At the rVV10 level, monoclinic BaSrGe4As4 [P2/m] shows a Voigt–Reuss–Hill shear modulus of 27.25 GPa, an isotropic Young's modulus in the Voigt–Reuss–Hill (VRH) scheme of 66.86 GPa and a ν (Hill average) of 0.227.
According to MACE-MPA-0 (machine-learned potential), monoclinic Rb2LaYTe4 [P2/m] has a Voigt–Reuss–Hill shear modulus of 14.32 GPa, an isotropic Young's modulus in the Voigt–Reuss–Hill (VRH) scheme of 35.93 GPa, a ν (Hill average) of 0.254, a polycrystalline longitudinal sound velocity of 3.040 km s⁻¹, a transverse elastic wave velocity in the polycrystal of 1.745 km s⁻¹ and a Debye temperature derived from elastic moduli of 168.6 K.
At the PET-OMAD-S (machine-learned potential) level, triclinic BeZn3Cd2S4Se2 [P1] shows a Voigt–Reuss–Hill shear modulus of 28.29 GPa, an isotropic Young's modulus in the Voigt–Reuss–Hill (VRH) scheme of 74.59 GPa, a highest Γ-point phonon frequency of the simulation cell of 514.1 cm^-1, a formation energy referenced to the Cmc21 phases of Be2CdS2Se and Zn2CdS2Se of 4.723 meV per atom, a ν (Hill average) of 0.318 and a polycrystalline longitudinal sound velocity of 4.718 km s⁻¹.
At the PET-MAD-S 1.6 (machine-learned potential) level, tetragonal SrCa3Zn2 [P4mm] shows a Voigt–Reuss–Hill shear modulus of 17.05 GPa, an isotropic Young's modulus in the Voigt–Reuss–Hill (VRH) scheme of 41.14 GPa, an elastic stiffness coefficient c11 of 47.95 GPa, an elastic stiffness coefficient c12 of 8.90 GPa, an elastic stiffness coefficient c13 of 14.07 GPa and an elastic stiffness coefficient c33 of 40.12 GPa.
At the PET-OMat-S (machine-learned potential) level, ZnIn4P4Se [R3m] shows a Voigt–Reuss–Hill shear modulus of 29.00 GPa, an isotropic Young's modulus in the Voigt–Reuss–Hill (VRH) scheme of 74.31 GPa, an elastic stiffness coefficient c11 of 101.7 GPa, an elastic stiffness coefficient c12 of 37.46 GPa, an elastic stiffness coefficient c13 of 30.36 GPa and an elastic stiffness coefficient c33 of 109.3 GPa.
According to PET-OMat-S (machine-learned potential), rhombohedral InGa4Sb2As3 [R3m] has a Voigt–Reuss–Hill shear modulus of 27.88 GPa, an isotropic Young's modulus in the Voigt–Reuss–Hill (VRH) scheme of 70.08 GPa, an elastic stiffness coefficient c11 of 84.78 GPa, an elastic stiffness coefficient c12 of 28.59 GPa, an elastic stiffness coefficient c13 of 26.06 GPa and an elastic stiffness coefficient c33 of 102.4 GPa.
At the SevenNet-l3i5+D3(BJ) (machine-learned potential) level, monoclinic ScSbO4 [P2/c] shows a Voigt–Reuss–Hill shear modulus of 76.28 GPa, an isotropic Young's modulus in the Voigt–Reuss–Hill (VRH) scheme of 197.8 GPa, a ν (Hill average) of 0.297, a polycrystalline longitudinal sound velocity of 6.983 km s⁻¹, a transverse elastic wave velocity in the polycrystal of 3.754 km s⁻¹ and a Debye temperature derived from elastic moduli of 548.2 K.
At the PET-MAD-S 1.6 (machine-learned potential) level, monoclinic Mg4TeS3 [Cm] shows a Voigt–Reuss–Hill shear modulus of 17.88 GPa, an isotropic Young's modulus in the Voigt–Reuss–Hill (VRH) scheme of 48.03 GPa, a highest Γ-point phonon frequency of the simulation cell of 344.5 cm^-1, a formation energy referenced to the P63mc phases of MgTe and MgS of 46.31 meV per atom, a ν (Hill average) of 0.343 and a polycrystalline longitudinal sound velocity of 5.312 km s⁻¹.
According to PET-MAD-S 1.6 (machine-learned potential), orthorhombic Y2ZnAl [Amm2] has a Voigt–Reuss–Hill shear modulus of 26.39 GPa, an isotropic Young's modulus in the Voigt–Reuss–Hill (VRH) scheme of 67.90 GPa, a ν (Hill average) of 0.287, a polycrystalline longitudinal sound velocity of 4.376 km s⁻¹, a transverse elastic wave velocity in the polycrystal of 2.393 km s⁻¹ and a Debye temperature derived from elastic moduli of 274.1 K.
According to MACE-MPA-0 (machine-learned potential), tetragonal TaNi6Sn [P4/mmm] has a Voigt–Reuss–Hill shear modulus of 92.57 GPa, an isotropic Young's modulus in the Voigt–Reuss–Hill (VRH) scheme of 238.9 GPa, an elastic stiffness coefficient c11 of 295.7 GPa, an elastic stiffness coefficient c12 of 144.0 GPa, an elastic stiffness coefficient c13 of 143.6 GPa and an elastic stiffness coefficient c33 of 261.3 GPa.
According to PET-OMat-S (machine-learned potential), orthorhombic Ca2Cu3 [Immm] has a Voigt–Reuss–Hill shear modulus of 23.77 GPa, an isotropic Young's modulus in the Voigt–Reuss–Hill (VRH) scheme of 61.75 GPa, a ν (Hill average) of 0.299, a polycrystalline longitudinal sound velocity of 4.308 km s⁻¹, a transverse elastic wave velocity in the polycrystal of 2.307 km s⁻¹ and a Debye temperature derived from elastic moduli of 281.9 K.
At the r2SCAN meta-GGA level, triclinic BaBS3 [P1] shows a Voigt–Reuss–Hill shear modulus of 12.10 GPa, an isotropic Young's modulus in the Voigt–Reuss–Hill (VRH) scheme of 31.62 GPa, a ν (Hill average) of 0.306, a polycrystalline longitudinal sound velocity of 3.711 km s⁻¹ and a transverse elastic wave velocity in the polycrystal of 1.960 km s⁻¹.